We ran DFT (r2SCAN) on Nb2Co3Ir3 in Fmmm and found that its DOS within ~0.4 eV of E_F is 0.645 states/eV per atom and its excess enthalpy over a mechanical mixture of Pm-3m NbIr3 and Pm-3m NbCo3 is 9.928 meV atom⁻¹.
We ran DFT (r2SCAN) on Hf_Ta (site 3 of 3) in ZrTa5Al2C4 in P-3m1, trigonal (1 out of 20) and found that its DOS within ~0.4 eV of E_F is 0.259 states/eV per atom.
We ran DFT (PBEsol) on Cu_Pt⁰ (next to 4 Cu and 8 Pt) in L13 Pt3Cu (simulation box of 32 atoms) and found that its DOS within ~0.4 eV of E_F is 0.933 states/eV per atom.
We ran hybrid DFT (HSE06) on ordered Mo0.5W0.5Rh3Al2 in I4/mmm, tetragonal and found that its DOS within ~0.4 eV of E_F is 0.236 states/eV per atom, its maximum phonon frequency at Γ (simulation cell) is 402.8 cm⁻¹ and its excess enthalpy over a mechanical mixture of P4/mmm WRh3Al2 and P4/mmm MoRh3Al2 is -2.313 meV atom⁻¹.